Computed values

formula  space group  case  theory  remark  surface formation energy [J m⁻²]
Ru2Rh3Pt4  C2/m  (100) surface, 10.9 Å film  HSE06 hybrid DFT  doubtful: it includes the strain energy of another functional's geometry  2.98
Ag₂Cr₂S₆Si  C2/m  (010) surface plane, 5.1 Å thick film  r²SCAN+rVV10  not the ground state; doubtful: it includes the strain energy of another functional's geometry  0.95
gadolinium aluminum silicide GdAl₂Si₂  P-3m1  (11-20) surface plane, 4.2 Å thick film  DFT (PBEsol)  -  1.19
MoB  I41/amd  (100) surface, 6.2 Å film  DFT (PBEsol)  -  4.03
L12 FePd₃  Pm-3m  (311) surface plane, 5.8 Å thick film  AM05  doubtful: it includes the strain energy of another functional's geometry  2.11
PdZn3  Pm-3m  (111) surface, 8.8 Å film  DFT-LDA  doubtful: it includes the strain energy of another functional's geometry  1.29
beta-H₃RbSi  -  (110) surface plane, 14.0 Å thick film  r2SCAN meta-GGA  -  0.16
BInNP  Cm  (010) surface plane, 7.5 Å thick film  vdW-DF2  doubtful: it includes the strain energy of another functional's geometry  -0.57
copper silicide Cu₃Si  Pm-3m  (111) surface plane, 8.3 Å thick film  PET-MAD-S 1.6 (machine-learned potential)  -  1.17
intermetallic ScAuAg  I4mm  (110) surface plane, 7.4 Å thick film  DFT (PBEsol)  -  1.28
intermetallic RhGa₄  P-42₁c  (110) surface plane, 10.5 Å thick film  DFT (PBEsol)  doubtful: the cells may differ in a second way, such as a distortion that only some of them made, so their differences needn't come from the stated change  0.88
VNiGe  Pnma  (010) surface, 5.4 Å film  r2SCAN meta-GGA  -  2.10